According to ωB97M(2)//PBE0-D3(BJ), the gas-phase reaction SnCl4 + NH3 → SnCl3(NH2) + HCl (remark: not checked against measurements; the saddle lies below the separated products; the barrier from the reactants' complex may be much higher) has a ΔH^‡ at 298 K for one step, referenced to isolated reactants of 63.0 kJ mol⁻¹.
According to PBE0-D3(BJ)//ωB97X-D3(BJ), the gas-phase protolysis SiH3N(CH3)2 + N2H4 → SiH2(N(CH3)2)(NHNH2) + H2 (remark: the same calculation in ωB97M-V missed its lab check on activation energies) has an enthalpy of the singlet transition state relative to the separated reactants at 298 K of 116.0 kJ mol⁻¹.
According to ωB97M-V//PBE0-D3(BJ), the gas-phase reaction InCp + H2O → In(OH) + CpH (remark: not checked against measurements; the barrier from the reactants' complex may be much higher) has a ΔH^‡ at 298 K for one step, referenced to isolated reactants of 69.0 kJ mol⁻¹, a Gibbs free energy of activation at 298 K and 1 bar (one step, relative to separated reactants) of 107 kJ mol⁻¹, a Gibbs free energy of activation at 500 K and 1 bar (one step, relative to separated reactants) of 134 kJ mol⁻¹ and a Gibbs free energy of activation at 700 K and 1 bar (one step, relative to separated reactants) of 161 kJ mol⁻¹.
At the ωB97M-V//ωB97X-D3(BJ) level, the oxidative addition Ir(CH2CHCH2)(CO)2(g) + SiH2Cl2(g) → Ir(CH2CHCH2)(SiH2Cl)Cl(CO)2(g) (remark: this method missed its lab check on activation energies) shows an enthalpy of the singlet transition state relative to the separated reactants at 298 K of 58.0 kJ mol⁻¹.